[DFT-r2SCAN] amorphous In-Ga mixed oxide with a molar In-to-Ga ratio of 1:5, Ga atom (bonded to 4 O; 3.15 Å from the defect) at an O vacancy (charge +2; the missing O was bonded to 1 In and 2 Ga; nearest metals Ga at 2.1 Å, Ga at 2.3 Å, In at 2.4 Å, Ga at 3.1 Å and Ga at 3.2 Å) (remark: not checked against measurements; a learned potential made the glass; includes a lasting rearrangement of the glass; without the cell's charged background, about 0.2 eV higher per unit of positive charge; with the core hole its sign may differ): initial-state Ga 1s core-level binding energy shift relative to the Ga average in the defect-free film = -0.43 eV, initial-state ΔBE(Ga 1s) vs. the same atom without the defect = -0.14 eV
[DFT (LDA)] a bilayer of HfSSe (Se-Hf-S from the bottom) on GaSe in AbbA CbA stacking, sites lettered from the bottom, anions in capitals, strained to a common lattice (remark: not checked against measurements): valence band maximum with respect to the top-surface vacuum level = -5.834 eV, CBM energy referenced to the top-surface vacuum level = -5.258 eV
[DFT-r2SCAN] Zr interstitial in a-Ti₄₇N₃₃O₂₀, inserted into the largest voids, then relaxed, average over sites (remark: a learned potential made the glass): net atomic charge of Zr at its resting site from Bader analysis = 2.08 e, Zr Bader volume at the local minimum = 12.1 Å^3, magnetic moment of Zr at its equilibrium site = 0 μB, nearest-neighbor distance of Zr in the relaxed structure = 2.10 angstrom
[ωB97M-V/SMD//B3LYP-D4] the aqueous cleavage of the Ge-O bond of Ge(OGeH3)(OH)2-OGeH3 (a cluster model of GeO2) by acid hydrolysis with H3O⁺, 3 further explicit waters, etchant at 1 mol/L, associative path (remark: this method missed its lab check; probably too high, as the hydronium must stay beside the bond): Gibbs energy of activation at 25 °C taken as the largest increase from the reactants or any preceding minimum = 47.3 kJ/mol, log₁₀(k_TST/s⁻¹) per bond (25 °C, [etchant] = 1 M) = 4.5, log10 k_Eyring (second order, per bond, k in L mol⁻¹ s⁻¹, dilute limit, 25 °C) = 4.5
[PBEsol ΔSCF on r2SCAN+rVV10 geometries] α-cristobalite SiO₂(101) slab with single (Q3) silanols at a coverage of 4.9 nm⁻², C atom (bonded to 3 H and C; 1.4 Å above the adsorbate-free surface's top heavy atom) of intact adsorbed AlEt2Cl, adsorbed at a surface density of 0.61 × 10¹⁴ per cm² (remark: not checked against measurements): core-level C 1s binding-energy shift (relative to C bonded to 3 H and C in gaseous AlEt2Cl, a mean over 2 such atoms) = -0.76 eV
[LAK on r2SCAN geometries] amorphous In-Zn mixed oxide with a molar In-to-Zn ratio of 1:3, Zn atom (bonded to 4 O; 3.76 Å from the defect) at an O vacancy (charge +2; the missing O was bonded to 4 Zn; nearest metals Zn at 1.9 Å, Zn at 2.1 Å, Zn at 2.4 Å, Zn at 2.9 Å and Zn at 2.9 Å) (remark: such values missed their lab check; a learned potential made the glass): zinc-67 quadrupolar coupling C_Q = -12.3 MHz
[DD-PBE0 on HSE06 geometries] monoclinic gallium sesquioxide, complex formed by a Li interstitial defect and Ca substituting for Ga, charge +1, spin 1/2, on the Ga site with 6 O at a mean 2.00 Å, about C1 symmetry, nucleus: O with 2 Ga at 1.91 to 2.07 Å and 1 Ca at 2.31 Å, with the most spin: isotropic hyperfine parameter a for ¹⁷O = -57.4 MHz, ¹⁷O anisotropic HFCC A_aniso (A∥ = A_iso + 2A_aniso) = -128 MHz, ¹⁷O C_Q = -14.4 MHz, spin density integrated over the atom's Voronoi cell = 0.865 electrons
[LAK on r2SCAN geometries] amorphous In-Ga oxide (In:Ga = 2:1), Ga atom (bonded to 5 O; 2.43 Å from the defect) at interstitial H (charge +1; as a hydroxyl; nearest metals Ga at 2.4 Å, Ga at 2.4 Å, Ga at 2.4 Å, In at 2.8 Å and In at 2.9 Å) (remark: such values missed their lab check; a learned potential made the glass): nuclear quadrupole coupling constant C_Q of ⁷¹Ga = 31.1 MHz
[DFT-r2SCAN] (110)-oriented Si slab with one Si-H bond per top atom, to which 3.2 HF per nm² is then added, recoil ejection of SiH2F from the surface, COM kick to SiH₂F along the outward normal, 1 Si-Si bond to slab, group's Si at depth 0.95 Å from topmost atom, A_cell = 1.25 nm², T = 0 K (remark: this method missed its lab check on differences between elements' cohesive energies): neutral SiH₂F removal energy at frozen geometry = 3.03 eV
[DFT-HSE06] monoclinic HfO2 [P21/c], Zr on Hf's site next to a vacancy of O, charge -1, spin 1/2, on the O site with 4 Hf at a mean 2.20 Å, about C1 symmetry, nucleus: Zr with 6 O at 2.12 to 2.28 Å, part of the defect and with the most spin (remark: not checked against measurements): C_Q(⁹¹Zr) = -25.0 MHz, quadrupolar asymmetry parameter η_Q = 0.42
[HSE06 ΔSCF on r2SCAN+rVV10 geometries] hydroxylated bixbyite In₂O₃(111) substrate with 3.4 × 10¹⁴ bridging OH groups/cm², N atom (in C8H24N4Ta; bonded to 2 C and Ta; accepting an H bond from O; one of 2 alike) of the adsorbed product of the step O-H* + Ta(NMe2)5 → O-Ta(NMe2)4* + HNMe2, adsorbed at a surface density of 0.56 × 10¹⁴ per cm² (remark: not checked against measurements; the product may have lower forms): N 1s core-level shift vs. N bonded to 2 C and Ta in gas-phase Ta(NMe2)5, averaged over 5 such atoms = -0.58 eV
[r2SCAN ΔSCF on r2SCAN+rVV10 geometries] Si0.5Ge0.5(100)-(2×1), with one Cl on each dimer atom, C atom (in C4H10AlO; bonded to 3 H and Al) of reacted AlMe2(OiPr) (split into C4H10AlClO (with Cl from the slab, with no bond to the surface) and CH3 (on Ge)), coverage 0.82 per nm² (remark: not checked against measurements; one random arrangement of the alloy; other products may be lower): ΔBE(C 1s) vs. C bonded to 3 H and Al in AlMe2(OiPr)(g) = -0.48 eV, initial-state part of the C 1s shift (relative to C bonded to 3 H and Al in gaseous AlMe2(OiPr)) = 0.62 eV, final-state C 1s core-level shift contribution relative to the C bonded to 3 H and Al in free AlMe2(OiPr) molecules = -1.10 eV
[PBEsol ΔSCF on r2SCAN geometries] sphalerite (zinc monosulfide), complex formed by Cl substituting for S and Ag substituting for Zn, charge 0, atom: S with 3 Zn at 2.28 to 2.30 Å and 1 Ag at 2.44 Å, 2.4 Å from the defect (remark: such values missed their lab check, which had only other elements): binding-energy shift of the S 2p photoemission peak from its position in the defect-free material = -0.37 eV
[LC-ωPBE-D3(BJ)/SMD//B3LYP-D4 with no outer waters] reaction [Fe(H₂O)₆]³⁺ + C₆H₁₈N₄ ⇌ [Fe(C₆H₁₉N₄)(OH)(H₂O)₂]³⁺ + 3 H₂O in aqueous solution, ligand, in any protonation state: triethylenetetramine (remark: the same calculation in ωB97M-V/SMD missed its lab check; the method's mean absolute error on like measurements is 10.4 log units): log₁₀ K_bind (25 °C) = 41.5
[harmonic transition-state theory on rev-vdW-DF2] reaction Ru(CH2CHCHCH2)(PhEt)* → Ru(CH2CHCHCH)(PhEt)* + H* on Ru(0001), PhEt: ethylbenzene (remark: this method missed its lab check on barriers; a bond is so stretched that an adsorbate may be little more than its pieces): log10(k_1/s⁻¹), forward step, T = 200 °C = 9.0, log10(k_1/s⁻¹), forward step, T = 300 °C = 9.7, log10(k_1/s⁻¹), forward step, T = 400 °C = 10.1
[HSE06 on r2SCAN geometries] amorphous In-Ga-Zn oxide (In:Ga:Zn = 10:1:1), O atom (bonded to 4 In at 2.17 to 2.28 Å), defect-free, quenched sample 6 (remark: such values missed their lab check; a learned potential made the glass): ¹⁷O C_Q = -2.10 MHz
[HSE06 on r2SCAN geometries] amorphous In-Ga-Zn oxide (In:Ga:Zn = 5:1:6), In atom (bonded to 5 O; to 6 O without the defect; 3.36 Å from the defect) at interstitial H (charge -1; as a hydroxyl; nearest metals Ga at 2.4 Å, In at 2.5 Å, Ga at 2.5 Å, Zn at 2.6 Å and Zn at 2.6 Å) (remark: such values missed their lab check, which had only other elements; a learned potential made the glass; it may ionize in a larger cell; metals trap two of the electrons, and in HSE06 such forms are almost never as stable as charge +1; includes a lasting rearrangement of the glass): ¹¹⁵In quadrupolar coupling constant C_Q = 190 MHz
[RPBE at r2SCAN's lattice] β-Si3N4 [P63/m], Ge on Si's site next to Si on N's site, charge +2, Cs symmetry, local vibrational mode: the 2nd highest of 3, mostly of atoms other than the defect's Si, in a phonon gap (remark: its lab check passed, but had no case like this): harmonic frequency = 807 cm-1
[rev-vdW-DF2] SiCl₂CH₃* → SiClCH₃* + Cl* on Co/Si-terminated CoSi₂(110): transition-state Si–Cl bond length for the bond being broken = 3.11 angstrom, magnitude of the TS imaginary frequency with the slab atoms held fixed = 18 cm-1, q_ads(TS), net Bader charge = -0.28 e, ZPE difference between transition state and initial state = -0.01 eV
[PBEsol ΔSCF on r2SCAN+rVV10 geometries] hydroxylated (11̄02)-oriented α-Al₂O₃ slab with 4.1 singly coordinated and 4.1 bridging OH groups per nm², C atom (bonded to O and 2 C; one of 2 alike) of intact adsorbed acetylacetone (enol), adsorbed at a surface density of 0.82 × 10¹⁴ per cm² (remark: not checked against measurements; at best metastable, as a reacted form is lower; less sure, as electrons probably drifted into a level that the hole pulls down): ΔBE of C 1s with respect to C bonded to O and 2 C in isolated acetylacetone (C-O 1.25 Å, C-C 1.43 to 1.50 Å) = -0.50 eV
[DFT-r2SCAN] interstitial H near the Al₂O₃/As-terminated GaAs(001) interface, 1.0 Å into GaAs, measured from its bottom As-terminated (001) boundary with Al₂O₃ (interface 2), bonds to As: 1 at q = +1, 1 at q = -1 (remark: one site in one model; the same calculation in HSE06 missed its lab check): (+1/-1) charge transition level above the VBM of GaAs = 0.57 eV
[PBEsol ΔSCF on r2SCAN+rVV10 geometries] hydroxyl-terminated wurtzite ZnO(0001) with bridging OH at a surface density of 5.6 nm⁻², F atom (bonded to Cl; accepting an H bond from O) of intact adsorbed ClF3, adsorbed at a surface density of 0.92 × 10¹⁴ per cm² (remark: not checked against measurements; the slab has an unscreened polarization field; partly dissociated, with a bond stretched by over 18%; at best metastable, as a reacted form is lower; a bond of the surface opens; less sure, as electrons probably drifted into a level that the hole pulls down): F 1s BE relative to that of F bound to Cl in ClF₃ vapor (1.61 Å from the adjacent heavy atom) = -7.97 eV
[ωB97M-V/SMD//B3LYP-D4] GeH₂(GeH₃)–OH + HF reaction in water (Ge–O cleavage, cluster model of Ge), with 3 extra explicit water molecules and 1 M etchant, via an associative route (remark: this method missed its lab check; no saddle was found, so a constrained structure stands in for it): G_rel(TS2) at 25 °C (Ge–O bond rupture, isolated reactants = 0) = 11.3 kJ/mol
[ωB97M(2) with measured sublimation enthalpies and rev-vdW-DF2's formation energy of the solid] overall reaction 5 Ti[N(CH₃)₂]4(g) + 9 SiH₂I₂(g) → Ti₅Si₃(s) + 6 SiHI₃(g) + 20 CH₃NCH₂(g) + 16 H₂(g) (remark: the same calculation in ωB97M-V missed its lab check): heat of reaction at 298 K (ΔH) = 22.13 eV